GGA-PBEsol predicts that a 2D sheet of GeHfO₃ has a VBM depth below vacuum of 5.80 eV.
Measurements on SiO2 (amorphous) find an ionisation energy of 9.4 eV. r²SCAN predicts that the α-cristobalite SiO₂ (0 0 1) surface (15.8 Å thick film) has a VBM depth below vacuum of 8.34 eV.
HSE predicts that a 2D sheet of Hf₂TiS₃Se₃ in Cm, no. 8 (layer number N = 1) has a VBM depth below vacuum of 6.14 eV.
revPBE+D3(BJ) predicts that the (100) surface of In3PAsSb in Imm2 (8.7 Å film) has a VBM depth below vacuum of 4.49 eV.